DFT results

| Compound | Space group | System | Theory | Computed E_g (direct) [eV] |
|---|---|---|---|---|
| Ge3SiO8 | R-3 | +2.4% biaxial strain in the (0001) plane | DFT-HSE06 | 2.848 |
| ordered Mg0.5Zn0.5S0.75Se0.25 | P3m1 | +0.8% biaxial strain in the (0001) plane | DFT-PBEsol | 1.826 |